Computed values

When InGaSe2 (space group P63mc) (-0.5% biaxial strain in the (0001) plane) is calculated with PET-OMat-S+D3(BJ) (machine-learned potential), the lowest ω_opt(Γ) (< 0 if imaginary) is 18.08 cm-1.

When InAlN2 (space group #166) is calculated with DFT (LDA), the lowest ω_opt(Γ) (< 0 if imaginary) is 187.9 cm-1.

We ran DFT (LDA) on alpha-PbO (-0.5% (001) biaxial strain) and found that its lowest ω_opt(Γ) (< 0 if imaginary) is 87.11 cm-1.

When AlScSi2O7 (space group #5) is calculated with MACE-MPA-0 (machine-learned potential), the lowest ω_opt(Γ) (< 0 if imaginary) is 104.5 cm-1.

When ZrSiN2O (space group #9) is calculated with MACE-MPA-0 (machine-learned potential), the lowest ω_opt(Γ) (< 0 if imaginary) is 108.9 cm-1.

We ran DFT (LDA) on ZnHgK2As2 (space group #187) and found that its lowest ω_opt(Γ) (< 0 if imaginary) is -37.45 cm-1.

When GaInN2 (space group #156) (under uniaxial strain of -1.5% in the [11-20] direction) is calculated with MACE-MPA-0 (machine-learned potential), the lowest ω_opt(Γ) (< 0 if imaginary) is 99.88 cm-1.

We ran DFT (LDA) on trigonal Te (space group #152) (-0.5% (10-10) biaxial strain) and found that its lowest ω_opt(Γ) (< 0 if imaginary) is 79.23 cm-1.